Computed values

We ran r²SCAN+rVV10 on the reaction Ca-O + NH3 → Ca-NH2 + H-O of one molecule with one Ca-O bond in a-CaMgSi2O6 (at one 2.36 Å bond picked as typical, with the attacked Ca bonded to 6 O, and the leaving O to 1 Si, 1 Mg and 1 Ca at angles of 104° and 129° to the bond, at the transition state) (remark: a learned potential made the glass; other bonds change too; the attacked bond doesn't fully break) and found that its imaginary frequency (rest of the glass fixed) is 107 cm^-1, its Ca(attacked)–O(leaving) distance is 2.59 Å, its Ca···N separation of the attacked centre and the guest molecule's N is 2.41 Å, its distance between the N of the molecule and the transferred H is 1.96 Å and its distance between the leaving-group oxygen and the transferring hydrogen is 1.04 Å. We ran r²SCAN+rVV10 on the reaction Ge-Se + HBr → Ge-Br + H-Se of one molecule with one Ge-Se bond in a-GeSe2 (at one 2.39 Å bond picked for a low transition state, with the attacked Ge bonded to 4 Se, and the leaving Se to 2 Ge at an angle of 103° to the bond, at the transition state) (remark: a learned potential made the glass; the highest of 3 saddles; a higher saddle may lie on the way) and found that its imaginary frequency (rest of the glass fixed) is 287 cm^-1, its Ge(attacked)–Se(leaving) distance is 2.51 Å, its Ge···Br separation of the attacked centre and the guest molecule's Br is 3.28 Å, its distance between the Br of the molecule and the transferred H is 2.24 Å and its distance between the leaving-group selenium and the transferring hydrogen is 1.52 Å. When the reaction Ge-Ge + HF → Ge-F + H-Ge of one molecule with one Ge-Ge bond in a-GeSe (at one 2.5 Å bond picked for a low product, with the attacked Ge bonded to 3 Se and 1 Ge, and the leaving Ge to 4 Ge at angles of 82°, 107° and 112° to the bond, at the transition state) is calculated with r²SCAN+rVV10 (remark: a learned potential made the glass), the imaginary frequency (rest of the glass fixed) is 433 cm^-1, the r(Ge_attacked···Ge_leaving) is 2.98 Å, the Ge···F separation of the attacked centre and the guest molecule's F is 2.05 Å, the distance between the F of the molecule and the transferred H is 1.08 Å and the distance between the leaving-group germanium and the transferring hydrogen is 1.90 Å. When the reaction Nb-O + H2S → Nb-SH + H-O of one molecule with one Nb-O bond in amorphous Nb2O5 (at one 1.94 Å bond picked as typical, with the attacked Nb bonded to 7 O, and the leaving O to 2 Nb at an angle of 166° to the bond, at the transition state) is calculated with r²SCAN+rVV10 (remark: a learned potential made the glass; other bonds change too; the attacked bond doesn't fully break), the imaginary frequency (rest of the glass fixed) is 394 cm^-1, the Nb(attacked)–O(leaving) distance is 2.10 Å, the Nb···S separation of the attacked centre and the guest molecule's S is 2.87 Å, the distance between the S of the molecule and the transferred H is 1.51 Å and the distance between the leaving-group oxygen and the transferring hydrogen is 1.31 Å. When the reaction Si-O + HBr → Si-Br + H-O of one molecule with one Si-O bond in B/P co-doped amorphous silica (3 B and 2 P per 14 Si, Si28B6P4O75 supercell) (at one 1.63 Å bond picked as typical, with the attacked Si bonded to 4 O, and the leaving O to 2 Si at an angle of 141° to the bond, at the transition state) is calculated with r²SCAN+rVV10 (remark: the glass is a bond-switching model), the imaginary frequency (rest of the glass fixed) is 42 cm^-1, the Si(attacked)–O(leaving) distance is 1.84 Å, the Si···Br separation of the attacked centre and the guest molecule's Br is 2.77 Å, the distance between the Br of the molecule and the transferred H is 1.81 Å and the distance between the leaving-group oxygen and the transferring hydrogen is 1.06 Å. We ran r²SCAN+rVV10 on the reaction Si-O + H2 → Si-H + H-O of one molecule with one Si-O bond in a-Hf2Si2O5N2 (at one 1.66 Å bond picked as typical, with the attacked Si bonded to 2 O and 2 N, and the leaving O to 1 Si and 2 Hf at angles of 92° and 97° to the bond, at the transition state) (remark: a learned potential made the glass; other bonds change too; the highest of 2 saddles) and found that its imaginary frequency (rest of the glass fixed) is 282 cm^-1, its Si(attacked)–O(leaving) distance is 1.76 Å, its Si–H attack distance (target atom to the attacking atom of the molecule) is 2.15 Å, its distance d(H–H) between the molecule's attacking atom and the atom being transferred is 1.22 Å and its distance between the leaving-group oxygen and the transferring hydrogen is 1.06 Å. When the reaction Si-O + CH3OH → Si-OCH3 + H-O of one molecule with one Si-O bond in amorphous Zn2SiO4 (at one 1.65 Å bond picked as typical, with the attacked Si bonded to 4 O, and the leaving O to 1 Si and 2 Zn at angles of 90° and 161° to the bond, at the transition state) is calculated with r²SCAN+rVV10 (remark: a learned potential made the glass; other bonds change too; the attacked bond doesn't fully break), the imaginary frequency (rest of the glass fixed) is 314 cm^-1, the Si(attacked)–O(leaving) distance is 1.70 Å, the Si···O separation of the attacked centre and the guest molecule's O is 2.28 Å, the distance between the O of the molecule and the transferred H is 1.29 Å and the distance between the leaving-group oxygen and the transferring hydrogen is 1.12 Å. When the reaction Si-N + HCl → Si-Cl + H-N of one molecule with one Si-N bond in a-Si2N2O (at one 1.76 Å bond picked as typical, with the attacked Si bonded to 1 O and 3 N, and the leaving N to 3 Si at angles of 134° and 139° to the bond, at the transition state) is calculated with r²SCAN+rVV10 (remark: a learned potential made the glass), the imaginary frequency (rest of the glass fixed) is 737 cm^-1, the Si(attacked)–N(leaving) distance is 1.91 Å, the Si···Cl separation of the attacked centre and the guest molecule's Cl is 2.57 Å, the distance between the Cl of the molecule and the transferred H is 1.46 Å and the distance between the leaving-group nitrogen and the transferring hydrogen is 1.47 Å.